Calculated properties

Compound & Symmetry & Case & Functional & Remark & Binding energy of a single interstitial H atom [eV] & ΔV on adding one H atom [Å3] & Total magnetic moment of the cell with one extra H atom relative to the pristine cell [μ_B] \\
\hline
Al3 Er1 Ni2 & P6/mmm, No. 191 & H_i center & r²SCAN & 4f moments left out & 0.14 & 1.7 & 0.00 \\
W$_{2}$N$_{3}$ & Cm, #8 & interstitial H (H$_\text{i}$) & r²SCAN & - & -0.31 & 2.3 & 0.00 \\
Ti$_{3}$N$_{2}$ & R$\bar{3}$c, #167 & interstitial H (H$_\text{i}$) & r²SCAN & - & 0.61 & 0.4 & 0.00 \\
Zr$_{3}$O & R$\bar{3}$c, #167 & interstitial H (H$_\text{i}$) & r²SCAN & - & 0.53 & 0.7 & 0.00 \\